Simulation summary

| crystal | space group | theory | remark | average DOS within approximately ±0.4 eV of the Fermi level [states/eV per atom] |
|---|---|---|---|---|
| tetragonal ZrNbO4 | P-4m2, No. 115 | rSCAN | doubtful | 0.503 |